Simulation summary

| crystal | symmetry | case | method | defect's formation energy in mid-gap, under the growth that favours it [eV] | interstitial's formation energy in mid-gap, from its element [eV] |
|---|---|---|---|---|---|
| CdZn3S4 | P-43m | interstitial Ni | the study of a defect (r2SCAN, against HSE06's band edges) | 1.67 | 1.67 |